Calculated properties

DFT (PBE) gives FeAuTe₂ (P3̄m1) a D_calc of 9.748 g/cm³, an average nearest-neighbor distance of 2.707 Å, a cell length a of 4.219 Å, a cell length c of 5.615 Å and an average distance from the Fe site to its 8 nearest neighbors of 2.707 Å.

HSE06@PBE gives AlGa₇Sb₈ (Pmm2) ((001)-plane biaxial strain: -2.4%, cell clamped out of plane) a calculated smallest direct gap of 1.074 eV.

DFT (LDA) gives MgHgO2 (P3m1) a formation energy per atom of -1.66 eV per atom.

HSEsol predicts that SrLi₄Se₂I₂ (P4/mmm) (uniaxially strained by -2% along [110]) has a calculated smallest direct gap of 2.930 eV.